First-principles data

Within HSE06, monoclinic ordered Sr0.5Ca0.5TiF5 in C2 is found to have a mean distance from Ca to its 7 nearest neighbours of 2.356 Å and a mean distance from Sr to its 7 nearest neighbours of 2.468 Å.